* alpha-quartz silica, Feᵢ, N↑ − N↓ equivalent to 3 μB at q = +1 and 4 μB at q = 0, higher-lying local minimum at q = 0: HISS (remark: the carrier changes its orbital on the way; from an extrapolated curve; such barriers missed their lab check, and real ones can be far lower) nonradiative electron capture barrier in the Marcus approximation, charge state +1 before capture 0.19 eV, Marcus barrier height for hole trapping at the defect with charge 0 2.23 eV
* porous low-k organosilicate glass (SiCOH) with two methyl groups per three Si atoms (simulated as Si₂₇C₁₈O₄₅H₅₄), reaction Si-O + H2 → Si-H + H-O of one molecule with one Si-O bond, at a typical Si–O–Si linkage of 139°, breaking bond 1.62 Å, target Si bonded to 3 O and 1 C, leaving O to 2 Si: rev-vdW-DF2 on r2SCAN+rVV10 geometries (remark: barely checked against measurements; the glass is a bond-switching model; probably about 0.2 eV too low, to judge by coupled cluster on molecules) barrier height ΔE‡ relative to the infinitely separated molecule and glass 2.66 eV, reaction barrier measured from the molecule's most stable state beside the bond 2.76 eV
* the gas-phase dissociation GaH2(NHtBu) → GaH(NHtBu) + H: ωB97M-V//ωB97X-D3(BJ) (remark: not checked against measurements) bond cleavage energy at 0 K 3.46 eV
* otherwise H-passivated Ge(110) surface, reaction SiH2(g) → SiH2* (addition to dangling bonds; the Si atom bridges the two sites) at two bonded surface atoms (bare Ge and bare Ge), 1.36 nm² slab cell: r2SCAN+rVV10 (remark: not checked against measurements; a structure isn't fully relaxed) E_rxn (product vs. separated reactants) -2.88 eV
* *SiICH₃ → *CH₃ + *SiI on the Si-terminated (111) facet of C54-TiSi₂: RPBE//rev-vdW-DF2 forward activation barrier from the adsorbed reactant 1.27 eV
* beta-silicon nitride [P6₃/m], Tiᵢ, q = +1, S = 3/2, approximately S₆ symmetry: PBEsol on HSE06 geometries N↑ − N↓ summed over all N atoms 0.43 electrons, N↑ − N↓ summed over all Si atoms 0.31 electrons, N↑ − N↓ summed over all Ti atoms 2.26 electrons
* amorphous Pd₇₈Cu₆Si₁₆ with one added W atom, largest interstitial voids as initial sites, relaxed, arithmetic mean over sites: PBEsol on r2SCAN geometries (remark: the same calculation in r2SCAN missed its lab check; a learned potential made the glass; single hops understate the barrier to diffusion) energy barrier of the most facile single hop 0.97 eV
* the gas-phase reaction Si(CH3)3(N(CH3)2) → SiH(CH3)3 + CH3NCH2: ωB97M-V//PBE0-D3(BJ) (remark: this method missed its lab check on main-group barriers) single-step activation enthalpy at 298 K 338.9 kJ/mol
* H-passivated 4H-SiC(0001), reaction SiH3(g) + H* → SiH4(g) (abstraction by a radical) at a surface Si atom, 0.98 nm² slab cell: r2SCAN+rVV10 R(Si-H) in the transition-state geometry, new bond 1.83 Å, transition-state interatomic distance of the Si–H bond broken in the reaction 1.71 Å, lower bound on the magnitude of the imaginary frequency at the transition state 773 cm⁻¹
* low-density amorphous InGaZnO₄ (5.24 g/cm³), Zn atom (neighbours O at 1.93, 1.96, 2.05 and 2.18 Å; nearest metal Ga at 2.78 Å; 3.12 Å from the defect) at interstitial H (charge +1; as a hydroxyl; nearest metals In at 2.6 Å, In at 2.7 Å, Ga at 3.0 Å, Ga at 3.1 Å and Zn at 3.1 Å): LAK on r2SCAN geometries (remark: such values missed their lab check; a learned potential made the glass) electric quadrupole interaction constant C_Q(⁶⁷Zn) -29.9 MHz, quadrupolar asymmetry parameter η_Q 0.49
* pseudomorphic silver on palladium (110), 2 atomic layers: r2SCAN+rVV10 (remark: the program warned about an electronic state; the slab's magnetism may be an artefact) Φ 4.20 eV, d_min(first layer–Pd_sub) 2.79 Å, average Bader charge of the first-layer atoms 0.07 e, absolute Hirshfeld spin moment per atom of the top layer 0.01 Bohr magnetons, top-layer ε_d relative to E_F -4.23 eV
* gas-phase dissociative ionization e⁻ + NiH(acac) → NiH⁺ + acac + 2 e⁻, acac: acetylacetonato: r2SCAN-D4//ωB97X-D3(BJ) (remark: not checked against measurements) 0 K thermochemical limit for the reaction 12.39 eV
* Chevrel-phase Mo₆S₈Tl, at the r2SCAN equilibrium geometry: r2SCAN areal ballistic conductance for transport normal to the (0001) plane 0.182 ×10¹⁵ S/m², areal ballistic conductance for transport normal to the (101̄0) plane 0.193 ×10¹⁵ S/m², areal ballistic conductance for transport normal to the (112̄0) plane 0.191 ×10¹⁵ S/m², areal ballistic conductance for transport normal to the (101̄1) plane 0.192 ×10¹⁵ S/m²
* 180° domain wall parallel to (101̄0) in Zn₀.₈₃₃Cd₀.₁₆₇O (wurtzite, P6_3mc), IDB* zigzag inversion boundary, a single random decoration of 216 lattice sites: r2SCAN+rVV10 (remark: not checked against measurements) domain wall formation energy (DWE) 165 mJ/m², mean DW migration barrier, planar wall, per step 237 mJ/m²
* amorphous In-Ga-Zn-O (In:Ga:Zn = 4:1:1), Ga atom (neighbours O at 1.80, 1.84 and 1.85 Å; nearest metal Zn at 2.76 Å; 1.69 Å from the defect) with the most spin in its sphere at an O vacancy (charge +1; the missing O was bonded to 1 In, 1 Ga and 2 Zn; nearest metals Ga at 1.7 Å, Zn at 2.3 Å, In at 2.4 Å, Zn at 2.5 Å and Zn at 3.3 Å): r2SCAN (remark: not checked against measurements; a learned potential made the glass; it may ionize in a larger cell; this method's Ga and In couplings were 30 to 70% too small in two measured radicals; the isotropic part lacks core polarization; this form is never the stable one in HSE06) isotropic hyperfine parameter for ⁶⁹Ga 1303 MHz, ⁶⁹Ga principal hyperfine coupling (smallest in magnitude) 1247 MHz, intermediate-magnitude principal component of the gallium-69 hyperfine interaction 1248 MHz, gallium-69 principal hyperfine parameter A of largest magnitude 1413 MHz
* splitting of VO(OH)₂-OVO(OH)₂ (V₂O₅ model cluster) at the V–O bond by H₂O₂ (its O–O bond remaining unbroken) under aqueous conditions, 3 additional explicit waters, etchant concentration 1 mol/L, via initial coordination of the entering group to the metal: ωB97M-V/SMD//B3LYP-D4 (remark: this method missed its lab check; includes the metal's uptake of water; the metal may hold too few waters; forms with a further bridge, which can be much lower, were left out) complexation free energy at 25 °C (reactant complex minus separated reactants) 33.1 kJ/mol, ΔG‡(TS1) vs. separated reactants (V–O formation, 25 °C) 47.9 kJ/mol, ΔG of the first intermediate (bond unbroken, new non-aqua ligand on the metal) vs. separated reactants at 25 °C 38.7 kJ/mol, Gibbs energy of the 2nd intermediate with respect to the infinitely separated reactants at 25 °C (bond retained, new group other than water coordinated to the metal) 25.1 kJ/mol, ΔG(TS3) vs. separated reactants (V–O formation, H transfer, 25 °C) 41.8 kJ/mol, Gibbs free energy of the third intermediate (bond intact, new non-water ligand on the metal) relative to the separated reactants at 25 °C -1.2 kJ/mol
* hydrogen-passivated Si₀.₅Ge₀.₅(100)-2×1 surface with a single H bonded to every dimer atom, etch step (*Ge)(*GeH)(*Si)Si(OH) + H2O(g) → (*Ge)(*Si)Si(OH)2 + *GeH2 (H2O breaking the Si-Ge dimer bond), Si site with initial bond lengths Si–O 1.66 Å, Si–Si 2.36 Å, Si–Ge 2.40 and 2.46 Å, cleavage of the 2.46 Å bond, 1.22 nm² surface cell: r2SCAN+rVV10 (remark: this method missed its lab check on barriers; one random arrangement of the alloy) E_a (from the adsorbed state) 1.18 eV, relative TS energy (separated reactants = 0) 0.70 eV, reverse activation energy 1.77 eV
* ion-pair production in the gas phase (e + GeFBr₃ → GeBr₃⁺ + F⁻ + e): CCSD(T)//ωB97X-D3(BJ) (remark: not checked against measurements) 0 K thermochemical limit for the reaction 9.77 eV
* D0a MoNi₃, at the r2SCAN equilibrium geometry, lattice constants ordered a < c < b: r2SCAN+SOC + Boltzmann transport with a constant mean free path (remark: the same calculation in r2SCAN missed its lab check; so anisotropic that a polycrystal's value can lie far from the mean) apparent Hall density at T = 295 K based on the magnitude of the average R_H 9.45 ×10²² cm⁻³, μ_H(295 K) per nm of mean free path 0.627 cm2/V·s
* CO on W(110) precovered with 0.5 ML O in threefold hollow sites, (2×1) cell, coverage 0.88 × 10¹⁴ cm⁻², molecular state: RPBE (remark: not checked against measurements) E_ads (negative for stable adsorption) -0.97 eV
* amorphous In-Ga-Zn-O (In:Ga:Zn = 1:1:2), O atom (neighbours Ga at 1.92 Å (which has 5 O), Zn at 2.04 Å (4 O), Zn at 2.14 Å (4 O), In at 2.19 Å (6 O); 2.29 Å from the defect) at an O vacancy holding one H (charge +1; as H on metal; the missing O was bonded to 1 In, 1 Ga and 2 Zn; nearest metals Zn at 1.6 Å, In at 2.0 Å, Ga at 2.5 Å, Zn at 3.1 Å and Zn at 3.3 Å): r2SCAN (remark: such values missed their lab check; a learned potential made the glass; includes a lasting rearrangement of the glass) ¹⁷O quadrupolar coupling constant C_Q -1.87 MHz, quadrupolar asymmetry parameter η_Q 0.27
* bare NiAl (110) substrate, surface Al atom (bonded to 6 Ni and 4 Al, and to I of the adsorbate; 0.1 Å below the adsorbate-free surface's top heavy atom) beside reacted HI (split into I (on Al and Ni) and H (on Ni)), surface coverage 1.08 nm⁻²: PBEsol ΔSCF on r2SCAN+rVV10 geometries (remark: its lab check passed, but had no case like this; other products may be lower) Al 2p3/2 binding energy shift relative to the substrate peak 0.54 eV
* the reaction CH3OH* → CH3* + OH* on Si-terminated MnP-type RhSi(011) (axes b < a < c): r2SCAN+rVV10//rev-vdW-DF2 (remark: the same calculation in rev-vdW-DF2 missed its lab check; a structure isn't fully relaxed) forward activation barrier from the adsorbed reactant 1.07 eV, transition-state energy referenced to the vapour-phase reactant 0.03 eV
* amorphous In-Ga-Zn-O (In:Ga:Zn = 2:1:1), O atom (bonded to 2 In and 1 Ga; 3.56 Å from the defect) at interstitial H (charge +1; as a hydroxyl; nearest metals In at 2.6 Å, In at 2.8 Å, In at 2.8 Å, In at 3.0 Å and Ga at 3.1 Å): r2SCAN (remark: not checked against measurements; a learned potential made the glass; without the cell's charged background, about 0.2 eV higher per unit of positive charge; with the core hole its sign may differ) O 1s BE shift (initial state only) vs. mean O BE of the defect-free film -0.14 eV, O 1s binding energy shift in the initial-state approximation, relative to the same atom without the defect 0.11 eV
* gas-phase dissociative ionization e⁻ + ZnEt(NiPr2) → Zn(NiPr2)⁺ + C2H5 + 2 e⁻: ωB97M-V//ωB97X-D3(BJ) (remark: not checked against measurements; a ground state's spin is unsure) 0 K thermochemical limit for the reaction 10.01 eV
* O adatom on free-standing monolayer SnSe (puckered): HSE06 (remark: the same atoms are lower as another defect; an unsure charge correction; such values missed their lab check) ε(0/2-) − E_v 1.00 eV, E_c − ε(0/2-) 0.60 eV, absolute (0/-2) transition level (vacuum level = 0) -3.78 eV
* the gas-phase reaction MoI4 + NH3 → MoI3(NH2) + HI: r2SCAN-D4//PBE0-D3(BJ) (remark: not checked against measurements; the saddle lies below the separated products; the barrier from the reactants' complex may be much higher) single-step enthalpy barrier at 298 K from separated reactants 58.7 kJ/mol
* rutile MgF2 [P42/mnm], As on Mg's site: HSE06 (remark: this charge state isn't settled) d_min(As–F), q = -1 2.11 Å, off-centre displacement of the As atom at charge -1 0.02 Å, d_min(As–F), q = -2 1.97 Å, off-centre displacement of the As atom at charge -2 1.08 Å, d_min(As–F), q = -3 1.97 Å, off-centre displacement of the As atom at charge -3 1.23 Å
* α-AlF3(01-12) at its sixfold site, ligand transfer F* + SiHCl(CH3)2 → Cl* + SiHF(CH3)2, which hands Cl to a top Al atom (originally bonded to 6 F), 1.92 nm² cell: RPBE//r2SCAN+rVV10 (remark: not checked against measurements) reactant adsorption energy before reaction (negative means binding) -0.05 eV, ΔE (separated reactants → separated products) 0.09 eV, energy of reaction from the isolated reactants to the adsorbed products, without desorption -0.38 eV, E_des of the gaseous product 0.47 eV
* aqueous conversion of [TeO2(OH)2]²⁻ (seesaw, singlet) to [TeO3]²⁻ (trigonal pyramidal, singlet), any H2O consumed or released counted as liquid water: r2SCAN-D4/SMD//B3LYP-D4 with no outer waters (remark: not checked against measurements) standard Gibbs energy change (ΔG°, 25 °C) -9.1 kJ/mol
* clean Ru(0001) surface, Cl atom (bonded to W, and to 2 Ru of the surface; one of 2 alike) of intact adsorbed WCl5, surface coverage 0.99 nm⁻²: r2SCAN ΔSCF on r2SCAN+rVV10 geometries (remark: not checked against measurements; at best metastable, as a reacted form is lower) Cl 2p3/2 binding energy shift relative to Cl bonded to H in gas-phase HCl (work function of the adsorbate-free surface added) -3.42 eV, initial-state term of ΔE_B(Cl 2p3/2) relative to Cl attached to H in HCl gas, after adding the work function Φ of the adsorbate-free surface 1.05 eV, final-state relaxation contribution to the Cl 2p3/2 chemical shift from chlorine bonded to hydrogen in the free HCl molecule, vacuum-referenced by adding the adsorbate-free surface's work function -4.47 eV
* gas-phase dissociative electron attachment e⁻ + InMe(nBu) → In(nBu) + CH3⁻: CCSD(T)//ωB97X-D3(BJ) (remark: not checked against measurements) 0 K thermochemical limit for the reaction 1.03 eV